Simulation summary

HSE gives K on Si's site in β-Si3N4 [P63/m] (remark: this charge state isn't settled) a nearest-neighbor K-N distance (charge state -2) of 2.43 Å, an off-centre displacement of the K atom at charge -2 of 2.31 Å, a nearest-neighbor K-N distance (charge state -3) of 2.40 Å and an off-centre displacement of the K atom at charge -3 of 2.32 Å.